[r2SCAN+rVV10//rev-vdW-DF2] the reaction Ir(CH3C(O)CC(CH3)O)(C2H4)2* → Ir(C2H4)2* + CH3C(O)CC(CH3)O* on Ir(111) (remark: the same calculation in rev-vdW-DF2 missed its lab check; no saddle, as the path falls straight to the products; the top lies below the separated reactants or products): proposed-path barrier height above the adsorbed initial state = -0.05 eV
[ωB97M-V//ωB97X-D3(BJ)] the gas-phase dissociative ionization e⁻ + CI4 → CI3⁺ + I + 2 e⁻: thermodynamic threshold energy at 0 K = 9.07 eV
[HSE06 on r2SCAN+rVV10 geometries] a free-standing (100) film of 6 cation layers cut from brookite (Pbca) TiO2, indexed on a 9.2 × 5.4 × 5.1 Å cell, with 4 H2O taken up on each face per 28 Å² cell (remark: not checked against measurements; some molecules are loosely bound and turn easily; sensitive to the arrangement of H; the k-mesh can miss a band edge): ionisation potential averaged over the two faces = 7.46 eV, depth of the conduction band minimum below the vacuum level, averaged over both faces = 3.59 eV, calculated bandgap energy (counting any surface states) = 3.87 eV
[HSE06] alpha-AlF3 [R-3c], Mg on Al's site (remark: a lower state may be missing; the carriers may be the host's own; a charge may not be stable; the host's gap may be too narrow; not checked against measurements): (+/0) level relative to the valence band maximum = 0.57 eV, (+/0) level's depth below the conduction band minimum = 9.96 eV
[r2SCAN] silicon-I, defect pair of a substitutional boron impurity and a substitutional platinum impurity, charge +1, C3v symmetry, atom: the defect's B, with 3 Si and 1 Pt as neighbours: single-atom spring constant k_max along the stiffest direction with all other atoms clamped = 12.2 eV/Å², self-force constant along the middle principal axis with the rest of the lattice frozen = 11.9 eV/Å², minimum principal value of the onsite force-constant tensor Φii (all other atoms clamped) = 8.03 eV/Å²
[PBEsol] coincidence interface of Rh(111) with O-terminated α-quartz SiO2(0001), periodic interface cell with 13:4 surface cells, 13.9° between the lattices, SiO₂ strain -1.5% × -1.5% (remark: the same calculation in r2SCAN missed its lab check; an idealized interface; the bare oxygen-rich face may have a lower form; the clean interface may be only metastable): work of adhesion = 3.47 J/m²
[r2SCAN+rVV10] β-Si3N4(0001) with 6.0 F and 6.0 NH per nm², etch step (*N)2(*NH)SiF + CH3F(g) → (*N)2SiF2 + *NH(CH3) (CH3F breaking the Si-N back bond (to *NH)), 1.50 nm² cell (remark: not checked against measurements): adsorption energy of the pre-reaction complex (negative if exothermic) = -0.41 eV, reaction energy from separated reactants to product = 1.95 eV
[r2SCAN+rVV10] Ge monolayer on Si(001)-(2×1), bare except at the reaction site, reaction SiH2* → SiH* + H* (decomposition of an adsorbed fragment; the group's H moves to a surface Ge atom that is two bonds from its site) bridging the two atoms of one dimer (Ge and Ge), slab model with a 2.36 nm² lateral cell (remark: not checked against measurements; the path was followed in a higher electronic state): reaction energy (ΔE_rxn) = 0.49 eV
[collision-limit rate theory on ωB97M-V//ωB97X-D3(BJ)] gas-phase reaction HfCl4 + Si(NH2)(OSiH3)3 → Hf(NHSi(OSiH3)3)Cl3 + HCl, second reactant: a molecular model of an amino group on oxide; surface modeled: silicon oxynitride (remark: not checked against measurements; no saddle was found, and the real rate may be far lower; the pair has a much lower bound form, so the molecule may stay on the site instead; the new group bends back onto the metal, which a surface may not allow; a second search found a slower path, over a saddle): decadic logarithm of an upper limit on the reaction rate constant in cm³ per molecule per second at 100 °C in the high-pressure limit = -15.2, decadic logarithm of an upper limit on the reaction rate constant in cm³ per molecule per second at 200 °C in the high-pressure limit = -14.6, decadic logarithm of an upper limit on the reaction rate constant in cm³ per molecule per second at 300 °C in the high-pressure limit = -14.1, decadic logarithm of an upper limit on the reaction rate constant in cm³ per molecule per second at 400 °C in the high-pressure limit = -13.8
[rev-vdW-DF2//r2SCAN+rVV10] Ge(111) surface with Cl termination, reaction SiH4(g) + Cl* → SiH3* + HCl(g) (exchange with a surface group; the two bonds swap partners) at a surface Ge atom, slab model with a 1.25 nm² lateral cell (remark: not checked against measurements): precursor-state adsorption energy before reaction (negative = bound) = -0.13 eV, ΔE_rxn from the separated reactants to the separated products = 0.13 eV, product-complex energy relative to the separated reactants (products adsorbed, not yet desorbed) = -0.04 eV, energy needed to release the adsorbed product into the gas phase = 0.17 eV
[r2SCAN + T-matrix and Boltzmann transport] periclase (magnesium oxide), potassium-for-magnesium substitution, q = -1, n_def = 1 × 10²⁰ cm⁻³, no scattering by free carriers (remark: this method missed its lab check on dopants that give free carriers; the defect's scattering is probably a little low): phononic thermal conductivity kph at 200 K = 64.2 W/m·K, phononic thermal conductivity kph at 400 K = 32.0 W/m·K, phononic thermal conductivity kph at 600 K = 21.1 W/m·K
[PBEsol ΔSCF on r2SCAN+rVV10 geometries] Mo(110), with half a layer of O in threefold hollows (2×1), Ti atom (in C6H18N3Ti; bonded to 3 N, and to 2 O of the surface) of the adsorbed product of the step Ti(NMe2)4 → Ti(NMe2)3* + NMe2*, coverage 0.89 per nm² (remark: not checked against measurements; the product may have lower forms; less sure for a transition metal in a compound): core-level Ti 2p3/2 binding-energy shift (relative to Ti bonded to 4 N in gaseous Ti(NMe2)4, after adding the adsorbate-free surface's work function) = 0.03 eV